Computed values

Task: estimate the LDA result for NbS2 (space group R-3m).
Answer: density of electronic states g(E) within roughly 0.4 eV on either side of the Fermi level 0.531 states/eV per atom

Q: What does r²SCAN give for LaYN2 (space group P4/mmm) (m/n superlattice, m = 1, n = 1)?
A: The mass density is 6.343 g/cc, the mean nearest-neighbour distance is 2.556 Å, the unit cell dimension a is 3.619 Å, the unit cell dimension c is 5.113 Å, the average distance from La to its 6 nearest neighbors is 2.558 Å and the average distance from Y to its 6 nearest neighbors is 2.558 Å.

Q: What does HSE06+BSE give for Hf2SiGeO8 (space group P2/c) (m/n superlattice, m = 2, n = 2)?
A: The RI at 589 nm (incl. excitons) is 2.039.

Q: What does r²SCAN give for NiAs-type IrSn?
A: The density of electronic states g(E) within roughly 0.4 eV on either side of the Fermi level is 0.398 states/eV per atom.

Task: estimate the PET-MAD-S 1.6 (machine-learned potential) result for Sc2C (space group Fd-3m).
Answer: volume per atom 17 Å³/atom

Task: estimate the PBEsol result for YScAu2Cd2 (space group P4/mmm) (3 + 3 superlattice).
Answer: formation energy -0.5 eV per atom

Task: estimate the PBEsol result for TiTaMo4 (space group F-43m).
Answer: formation energy 0.0 eV per atom

Task: estimate the r²SCAN result for Ir2SnGe (space group P-6m2) (m/n superlattice, m = 3, n = 3).
Answer: R(589 nm) 61.81 %, n(589 nm) 2.119, Im(ñ) at 589 nm 3.531, n(193 nm) 1.885 and Im(ñ) at 193 nm 2.629

Task: estimate the PBEsol result for NbNi (space group Pmma).
Answer: density of electronic states g(E) within roughly 0.4 eV on either side of the Fermi level 0.978 states/eV per atom

Task: estimate the r²SCAN result for Hf2CoPd (space group Amm2).
Answer: mass density 12.78 g/cc, mean nearest-neighbour distance 2.644 Å, unit cell dimension a 4.216 Å, length of lattice vector b 3.238 Å, unit cell dimension c 9.939 Å and average distance from Pd to its 9 nearest neighbors 2.742 Å

Q: What does HSE06 give for LaRuAl3 (space group Pm-3m)?
A: The density of electronic states g(E) within roughly 0.4 eV on either side of the Fermi level is 0.211 states/eV per atom.

Task: estimate the PBEsol result for Hf2Nb2C2SeS (space group P3m1) (m/n superlattice, m = 2, n = 2).
Answer: volume per atom 14 Å³/atom

Q: What does MACE-MPA-0 (machine-learned potential) give for TlRbLi2Se2 (space group P4mm)?
A: The volume per atom is 27 Å³/atom.

Q: What does PBEsol give for MgCu2SnSe2S2 (space group P222) (2 + 2 superlattice)?
A: The R(589 nm) is 25.13 %, the n(589 nm) is 2.777, the Im(ñ) at 589 nm is 0.755, the n(193 nm) is 2.225 and the Im(ñ) at 193 nm is 1.996.

Task: estimate the HSE06 result for Zr2SnPt (space group Amm2) (m/n superlattice, m = 3, n = 3) (remark: doubtful: the k-mesh, or the interpolation on it, may be too coarse).
Answer: density of electronic states g(E) within roughly 0.4 eV on either side of the Fermi level 0.463 states/eV per atom

Task: estimate the MACE-MPA-0 (machine-learned potential) result for HgCdSSe (space group R3m).
Answer: isotropic shear modulus μ (Hill approximation) 13.09 GPa, E_Hill 35.68 GPa, elastic stiffness c11 65.35 GPa, elastic stiffness c12 33.34 GPa, elastic stiffness c13 29.89 GPa and elastic stiffness c33 72.92 GPa